When ordered GeS0.75Te0.25 (C2/m) is calculated with PET-OMAD-S (machine-learned potential), the volume is 20.7 Å³/atom.
When BaAs2O4 (R-3m) is calculated with rVV10, the hole mass (harmonic mean over directions) is 0.854 m_e.
When ordered In0.5Al0.5As0.5Sb0.5 (P222_1) is calculated with MACE-MPA-0 (machine-learned potential), the energy of formation is -0.22 eV/atom.
When CdBiSbF8 (Cm) is calculated with rVV10, the lowest optical phonon at the zone centre (negative if imaginary) is 64.73 cm⁻¹.
When PtAl5 (P-3m1) (in the NiAl5 lattice) is calculated with WC, the density of states within about 0.2 eV of the Fermi level is 0.371 states/eV per atom.
When Ga5N2AsSb2 (R3m) is calculated with HSE06, the theoretical band gap is 0.00 eV.
We ran optB88-vdW on NbVAu2 (P4/mmm) (biaxial ε∥ = +1.5%, (110) plane) and found that its density of states within about 0.2 eV of the Fermi level is 1.196 states/eV per atom, its mean Fermi velocity is 3.281 10⁵ m/s, its energy relative to the unstrained cell is 5.238 meV/atom and its mean in-plane stress, positive in tension is 3.593 GPa.
When ScAlWO6 (P-31c) is calculated with BEEF-vdW, the lowest optical phonon at the zone centre (negative if imaginary) is 102.9 cm⁻¹.
We ran PBEsol on TiNbAl2 (P4/mmm) and found that its lowest optical phonon at the zone centre (negative if imaginary) is 238.7 cm⁻¹, its resistivity from phonons at 300 K (in the basal plane) is 20.80 μΩ cm, its resistivity from phonons at 300 K (along c) is 19.91 μΩ cm, its electron-phonon coupling constant λ is 0.504 and its electrons' mean free path at 300 K is 5.650 nm.
We ran PBEsol on In2S3 (indium sulphide) (Imm2) (+2% [100] uniaxial strain) (remark: doubtful) and found that its mean electronic relative permittivity is 6.584 and its long-wavelength refractive index (mean over directions) is 2.566. When In2S3 (β, I41/amd) is measured, the electronic permittivity is 6.5 (300 K, n-type). When In2S3 (γ, P-3m1) is measured, the refractive index is 2.84 (300 K, Sb-doped).
We ran PET-OMAD-S (machine-learned potential) on zinc-blende boron nitride (+2.4% [001] uniaxial strain) and found that its energy relative to the unstrained cell is 6.698 meV/atom and its uniaxial stress, positive in tension is 15.46 GPa.
We ran r²SCAN on Be2CuInS4 (I-42m) (remark: without LO-TO splitting) and found that its top optical phonon is 547 cm-1.
We ran r²SCAN on ordered In0.5GaAl0.5O3 (R-3) (biaxial ε∥ = +0.75%, (0001) plane) (remark: without LO-TO splitting) and found that its top optical phonon is 687 cm-1.
We ran r²SCAN on AgInTe2 (silver indium telluride) (I-42m) and found that its highest zone-centre vibration of the computed cell is 207.2 cm⁻¹.
When YNbGa (P4/nmm) (in the YNbSi lattice) is calculated with OFR2, the density of states within about 0.2 eV of the Fermi level is 0.663 states/eV per atom.
We ran LDA on Sn3Se4Te2 (P3m1) and found that its theoretical band gap is 0.00 eV.